In5Ti6Hf in No. 71 | r²SCAN | D(EF) with spin-orbit interaction: 0.66 per eV per atom
Ga4HfSc in No. 71 | r²SCAN | ε2^inter(0.5 eV): 50 | ε2^inter(0.75 eV): 36 | ε2^inter(1 eV): 28 | ε2^inter(1.25 eV): 26 | ε2^inter(1.5 eV): 26 | ε2^inter(2 eV): 21
MoCrMn4 in F-43m | r²SCAN | ε2^inter(0.5 eV): 71 | ε2^inter(0.75 eV): 52 | ε2^inter(1 eV): 43 | ε2^inter(1.25 eV): 38 | ε2^inter(1.5 eV): 33 | ε2^inter(2 eV): 28
ordered HgI0.5Br1.5 in No. 25 | r2SCAN+rVV10 | average electron effective mass: 0.25 m₀